First-principles data

| Formula | Space group | Case | Functional | Remark | Result |
|---|---|---|---|---|---|
| YGa₃Al₂ | P3̄m1, trigonal | neutral Y vacancy (VY), 36 atoms per supercell | LDA | doubtful | density of electronic states g(E) within roughly 0.4 eV on either side of the Fermi level 0.395 states/eV per atom |
| Ca₂Zn₃Ge | Pmc2₁, orthorhombic | - | GGA-PBEsol | - | cell parameter a 4.372 Å; unit-cell parameter b 7.673 Å; unit cell dimension c 7.119 Å; density ρ 4.852 g/cm^3; mean nearest-neighbour distance 2.720 Å; shortest interatomic distance d_min 2.549 Å |
| Ti₂N | P3̄m1, trigonal | O-on-N substitution (ON), 1 of 9 replaced | r²SCAN | - | cell parameter a 2.988 Å; unit cell dimension c 4.775 Å; ⟨d_NN⟩ (dopant site, 6-fold coordination) 2.123 Å; volume change per atom -0.260 % |
| ZnAl₄GeN₆ | Cm, monoclinic | P-on-N substitution (PN) (site 4 of 4), 1 of 18 replaced | r²SCANh | - | calculated largest energy gap near the Fermi level 3.385 eV; calculated E_LUMO − E_HOMO 3.385 eV |
| CrTi₂ZrN₄ | P4/mmm, tetragonal | Hf-on-Zr substitution (HfZr), 1 of 4 replaced | GGA-PBEsol | - | density of electronic states g(E) within roughly 0.4 eV on either side of the Fermi level 0.425 states/eV per atom; DOS spin polarization near E_F 3.81 %; net spin magnetization integrated over the cell 9.346 Bohr magnetons; maximum site-projected spin moment 2.244 Bohr magnetons |
| Mg₃Y₃Au₂Ga | P6̄2m, hexagonal | neutral Y vacancy (VY), 27 atoms per supercell | GGA-PBEsol | - | density of electronic states g(E) within roughly 0.4 eV on either side of the Fermi level 0.676 states/eV per atom |
| Cu₅Si₂S₇ | C2, monoclinic | neutral N in an interstitial position (Nᵢ), 28-site supercell, all Δμ = 0 relative to the elemental phases | HSE | doubtful: it includes the strain energy of another functional's geometry | E_f 2.34 eV |
| Ti₃Pd₃Ge₂Si | - | slab model of the (101̄0) surface, thickness t ≈ 11 Å (ordered-cell indices), Ta substitution at the outermost Ge sites | HSE | - | WF 4.01 eV |
| In₆GaTe₄Se₃ | Cm, monoclinic | neutral In vacancy (VIn) (site 5 of 6), 42 atoms per supercell | HSE | - | density of electronic states g(E) within roughly 0.4 eV on either side of the Fermi level 0.296 states/eV per atom |
| NiCu2Al | I-4m2 | neutral Al-on-Ni antisite, 32-atom cell, from the pure elements | rMS-RPBEl | doubtful: it includes the strain energy of another functional's geometry | E_f 0.49 eV |
| SiCl₂ | Pnma, orthorhombic | As-on-Si substitution (AsSi), 1 of 8 replaced | rVV10 | doubtful | net spin magnetization integrated over the cell 0.118 Bohr magnetons; maximum site-projected spin moment 0.014 Bohr magnetons |
| K₃Nb₂BiO₉ | P3̄m1, trigonal | neutral Nb vacancy (VNb), 30 atoms per supercell | r²SCAN | - | average outward displacement of the defect's nearest neighbors 0.180 Å; max. displacement of host atoms 0.370 Å |
| pseudo-hollandite TlCr₅S₈ | - | neutral Cr vacancy (VCr) (site 1 of 3), 28-site supercell, all Δμ = 0 relative to the elemental phases | r²SCAN | not the ground state | E_f 4.55 eV |
| Ti5Ta2Pd | Fmm2 | neutral Ti vacancy (site 1 of 3), 32-atom cell | r²SCAN | - | average outward displacement of the defect's nearest neighbors -0.066 Å; max. displacement of host atoms 0.277 Å |
| CuBiO₃ | P2₁/c, monoclinic | - | r²SCAN | - | formation energy per atom -0.93 eV per atom |
| In₂Ga₃Al₂N₇ | Cm, monoclinic | Se-on-N substitution (SeN) (next to 3 Al and 1 Ga), 1 of 21 replaced | r²SCAN | - | cell parameter a 10.97 Å; unit-cell parameter b 3.293 Å; unit cell dimension c 9.893 Å; ⟨d_NN⟩ (dopant site, 4-fold coordination) 2.370 Å; volume change per atom 4.396 % |